Calculated properties

monoclinic K2CrF4 (No. 14) | r2SCAN+U+rVV10 | average volume per atom 16.2 Å³/atom